CCSD(T) at the basis limit predicts that the insertion BF + H3Si–SiH3 → H3Si–BF–SiH3 has an insertion activation energy ΔE‡ of 117.33 kJ mol⁻¹, an E(products) − E(reactants) of -134.40 kJ mol⁻¹ and a singlet–triplet splitting of the attacking species of 352.78 kJ mol⁻¹.
CCSD(T) at the basis limit predicts that the insertion Al(SiH3) + H3Si–SiH2Cl → H3Si–Al(SiH3)–SiH2Cl has an insertion activation energy ΔE‡ of 17.85 kJ mol⁻¹, an E(products) − E(reactants) of -125.89 kJ mol⁻¹ and a singlet–triplet splitting of the attacking species of 142.10 kJ mol⁻¹.
CCSD(T) at the basis limit gives the insertion SiH2 + H3Si–SiH3 → H3Si–SiH2–SiH3 an insertion activation energy ΔE‡ of 12.57 kJ mol⁻¹, an E(products) − E(reactants) of -227.74 kJ mol⁻¹ and a singlet–triplet splitting of the attacking species of 92.14 kJ mol⁻¹.
CCSD(T) (Psi4, basis: cc-pV(T+d)Z) gives the insertion AlCl + H3Si–NH2 → H3Si–AlCl–NH2 an insertion activation energy ΔE‡ of 63.40 kJ mol⁻¹.
CCSD(T) (PySCF, basis: cc-pV(T+d)Z) predicts that the insertion of SiH(SiH3) into H3Si-OSiH3 has an insertion activation energy ΔE‡ of -22.05 kJ mol⁻¹.
CCSD(T) at the basis limit predicts that the insertion SiH2 + H3Si–SiH2CH3 → H3Si–SiH2–SiH2CH3 has an insertion activation energy ΔE‡ of 8.90 kJ mol⁻¹, an E(products) − E(reactants) of -228.72 kJ mol⁻¹ and a singlet–triplet splitting of the attacking species of 92.14 kJ mol⁻¹.
CCSD(T) (PySCF, jul-cc-pV(D+d)Z) predicts that the insertion SiCl2 + H3Si–SnH3 → H3Si–SiCl2–SnH3 has an insertion activation energy ΔE‡ of 80.73 kJ mol⁻¹.
CCSD(T) at the basis limit predicts that the insertion Al(SiH3) + H3Si–SiH2OH → H3Si–Al(SiH3)–SiH2OH has an insertion activation energy ΔE‡ of 9.25 kJ mol⁻¹, an E(products) − E(reactants) of -118.47 kJ mol⁻¹ and a singlet–triplet splitting of the attacking species of 142.10 kJ mol⁻¹.
MP2 (Psi4, basis: jun-cc-pV(Q+d)Z) gives the insertion Al(SiH3) + H3Si–OH → H3Si–Al(SiH3)–OH an insertion activation energy ΔE‡ of -5.26 kJ mol⁻¹.